DFT results

compound & system & theory & remark & ⟨Q$_{Bader}$⟩ for added F bound to 2 Mo, the highest of which is more than 0.6 Å above it [e] & average distance between added F and its bonded Mo neighbors (2 in all, at least one more than 0.6 Å above it) [angstrom] \\
\hline
initially clean α-MoO$_3$(010) surface with 0.8 O atoms per nm² each replaced by 2 F & 1.29 nm² cell & r2SCAN+rVV10 & the slab may be too thin & -0.72 & 2.146 \\